DFT results

Within harmonic transition-state theory on r2SCAN+rVV10//rev-vdW-DF2, the reaction RhCp(CO)2* → Rh(cyclo[CCHCHCHCH])(CO)2* + H* on Rh(100) (remark: the same calculation in rev-vdW-DF2 missed its lab check on barriers; an adsorbate's ring lies on the surface, and has nearly left its metal) is found to have a decadic logarithm of the forward rate coefficient in s⁻¹ at 200 °C of 9.2, a decadic logarithm of the forward rate coefficient in s⁻¹ at 300 °C of 9.9, a decadic logarithm of the forward rate coefficient in s⁻¹ at 400 °C of 10.5 and a log10(k_rev/s⁻¹) at 300 °C, per site at unit coverages of 2.7.